1. Y$_2$Re$_2$AlSb (yttrium rhenium aluminum antimonide) [Amm2], (010) surface, 6.3 Å thick film: PBEsol avg. NN distance r$_{NN}$ 2.658 Å, geometric slab thickness excluding atomic radii 4.482 Å, shortest interatomic contact 2.353 Å
2. ZrTiO$_4$ (zirconium titanium oxide) [P2$_1$], (100) surface, 4.8 Å thick film: LDA avg. NN distance r$_{NN}$ 1.897 Å, geometric slab thickness excluding atomic radii 4.090 Å, shortest interatomic contact 1.766 Å
3. chalcopyrite GaCuSe$_2$, (110) surface, 7.9 Å thick film: r2SCAN avg. NN distance r$_{NN}$ 2.361 Å, geometric slab thickness excluding atomic radii 6.676 Å, shortest interatomic contact 2.308 Å
4. Li-Al compound Li$_3$Al$_2$ [R$\bar{3}$m], (0001) surface, 14.0 Å thick film: PBEsol avg. NN distance r$_{NN}$ 2.689 Å, geometric slab thickness excluding atomic radii 12.79 Å, shortest interatomic contact 2.664 Å
5. RhNiAs (rhodium nickel arsenide) [P4/nmm], (100) surface, 7.1 Å thick film: PBEsol avg. NN distance r$_{NN}$ 2.350 Å, geometric slab thickness excluding atomic radii 5.415 Å, shortest interatomic contact 2.324 Å
6. TiWN (titanium tungsten nitride) [P3m1], (11$\bar{2}$0) surface, 7.5 Å thick film: PBE avg. NN distance r$_{NN}$ 2.037 Å, geometric slab thickness excluding atomic radii 6.033 Å, shortest interatomic contact 1.970 Å
7. chalcostibite CuSbS$_2$, (100) surface, 12.0 Å thick film: r2SCAN avg. NN distance r$_{NN}$ 2.337 Å, geometric slab thickness excluding atomic radii 10.89 Å, shortest interatomic contact 2.181 Å
8. TaNb$_3$O$_8$ (tantalum niobium oxide) [Cmmm], (010) surface, 7.0 Å thick film: PBE avg. NN distance r$_{NN}$ 1.949 Å, geometric slab thickness excluding atomic radii 6.556 Å, shortest interatomic contact 1.877 Å
9. Nb$_2$CN [P$\bar{3}$m1], (11$\bar{2}$0) surface, 10.5 Å thick film: PBEsol avg. NN distance r$_{NN}$ 2.130 Å, geometric slab thickness excluding atomic radii 8.988 Å, shortest interatomic contact 2.013 Å
10. CrB-type ZrSi, (110) surface, 7.0 Å thick film: PBEsol avg. NN distance r$_{NN}$ 2.553 Å, geometric slab thickness excluding atomic radii 5.507 Å, shortest interatomic contact 2.430 Å
11. Au-Cd compound Au$_3$Cd$_2$ [C2/m], (001) surface, 14.2 Å thick film: PBEsol avg. NN distance r$_{NN}$ 2.796 Å, geometric slab thickness excluding atomic radii 12.55 Å, shortest interatomic contact 2.723 Å
12. rutile SnO2 [P42/mnm], (001) surface, 6.5 Å film: PBE avg. NN distance r$_{NN}$ 2.009 Å, geometric slab thickness excluding atomic radii 5.181 Å, shortest interatomic contact 1.991 Å
13. TiSnS4 [Imma], (110) surface, 10.0 Å film: PBEsol avg. NN distance r$_{NN}$ 2.374 Å, geometric slab thickness excluding atomic radii 8.295 Å, shortest interatomic contact 2.274 Å
14. Na3PS4 [I-43m], (001) surface, 10.4 Å film: PBEsol avg. NN distance r$_{NN}$ 2.345 Å, geometric slab thickness excluding atomic radii 9.397 Å, shortest interatomic contact 2.051 Å
15. PdSeO3 [P21/m], sheet, 1 layer: rev-vdW-DF2 avg. NN distance r$_{NN}$ 1.800 Å, height difference Δz between the highest and lowest atoms 4.060 Å, a 3.904 Å, lattice parameter b 6.376 Å
16. PtPdGe$_2$ (platinum palladium germanide) [Pmn2$_1$], (100) surface, 5.5 Å thick film: PBE avg. NN distance r$_{NN}$ 2.489 Å, geometric slab thickness excluding atomic radii 3.619 Å, shortest interatomic contact 2.473 Å
17. LiGaTe2, (11-20) film, about 11 Å thick (on the ordered crystal's own axes), with Se for the outermost Te: PBE avg. NN distance r$_{NN}$ 2.534 Å, height difference Δz between the highest and lowest atoms 9.428 Å, substituent–host NN distance in the slab 2.299 Å
18. Cu-Zn compound Cu$_4$Zn [I4/m], (110) surface, 4.1 Å thick film: PBE avg. NN distance r$_{NN}$ 2.481 Å, geometric slab thickness excluding atomic radii 2.933 Å, shortest interatomic contact 2.477 Å
19. Ga2AlPAs2 [I-4m2], (100) surface, 7.9 Å film: PBEsol avg. NN distance r$_{NN}$ 2.389 Å, geometric slab thickness excluding atomic radii 6.523 Å, shortest interatomic contact 2.324 Å
20. PbSnSe$_2$ (lead tin selenide) [R$\bar{3}$m], (11$\bar{2}$0) surface, 6.5 Å thick film: PBE avg. NN distance r$_{NN}$ 2.937 Å, geometric slab thickness excluding atomic radii 4.125 Å, shortest interatomic contact 2.893 Å
21. cotunnite-type PbF$_2$, (010) surface, 9.6 Å thick film: PBEsol avg. NN distance r$_{NN}$ 2.364 Å, geometric slab thickness excluding atomic radii 7.619 Å, shortest interatomic contact 2.266 Å
22. MgZnF4 [P-421m], (100) surface, 4.7 Å film: PBE avg. NN distance r$_{NN}$ 1.953 Å, geometric slab thickness excluding atomic radii 4.354 Å, shortest interatomic contact 1.933 Å
23. trigonal Te [P3121], (0001) surface, 6.0 Å film: PBE avg. NN distance r$_{NN}$ 3.090 Å, geometric slab thickness excluding atomic radii 3.363 Å, shortest interatomic contact 3.090 Å
24. CeB$_6$ (cerium boride) [Pm$\bar{3}$m], (111) surface, 4.7 Å thick film: PBEsol avg. NN distance r$_{NN}$ 1.790 Å, geometric slab thickness excluding atomic radii 3.131 Å, shortest interatomic contact 1.621 Å